Computed values

the wet-etch step in which aqueous HF$_{2}$⁻ breaks the Sc-N bond of the ScN cluster model Sc(OH)F(H$_{2}$O)-NHSc(OH)$_{2}$(H$_{2}$O) (3 further explicit waters, etchant at 1 mol/L, a path on which the metal first binds the new group) was studied in PBE0-D3(BJ)/SMD//B3LYP-D4 (remark: this method missed its lab check; the change with temperature is unreliable; the metal has fewer neighbors than in many solids, so may react far more easily than its film; the metal may hold too few waters; ωB97M-V's barriers on metals are below measured ones; forms with a further bridge, which can be much lower, were left out), where its log10 of the Eyring rate constant per bond (s⁻¹) at 80 °C and 1 M etchant equals 5.3.
Within LC-ωPBE-D3(BJ)/SMD//B3LYP-D4, the aqueous cleavage of the Si-N bond of Si(NH2)3-NH2 (a cluster model of silicon nitride) by water (helped by H3PO4) (3 further explicit waters, etchant at 1 mol/L, associative path) (remark: this method missed its lab check; the change with temperature is unreliable; ωB97M-V's Si-N barriers are far below those from measured etch rates) is found to have a log10 of the Eyring rate constant per bond (s⁻¹) at 80 °C and 1 M etchant of 7.1 and a log10 of the Eyring rate constant per bond (s⁻¹) at 160 °C and 1 M etchant of 8.4.